Computed values

When ZnHOF in Pmn21 is calculated with r2SCAN+D3(BJ)-ATM, the wavenumber of the lowest-lying optical phonon at the Brillouin zone centre (negative if imaginary) is 100.5 1/cm, the mean high-frequency relative permittivity is 2.826 and the isotropically averaged refractive index n(λ → ∞) is 1.681.

We ran DFT (PBEsol) on CoVGe in P63/mmc (-2.4% biaxial strain in the (0001) plane) and found that its wavenumber of the lowest-lying optical phonon at the Brillouin zone centre (negative if imaginary) is -87.52 1/cm.